Simulation summary

| crystal | case | method | remark | desorption energy of the gaseous product [eV] |
|---|---|---|---|---|
| amorphous SiO<sub>2</sub> surface with an OH density of 4.1 nm⁻² | etch step (*O)2SiF(OH) + HF(g) + NH3(g) → (*O)SiF2(OH) + *OH + NH3(g) (HF breaking the Si-O back bond, with NH3 as the proton's relay), at a site where one Si atom starts bonded to F at 1.59, O at 1.59, O at 1.61, O at 1.63 Å, 1.45 nm² cell | r2SCAN+rVV10 | not checked against measurements; a better way to the gas may need less; one patch of a glass that a learned potential made; one site of one small amorphous model; the reference surface relaxed to a lower form; the surface is metastable, as it has a lower form | 0.81 |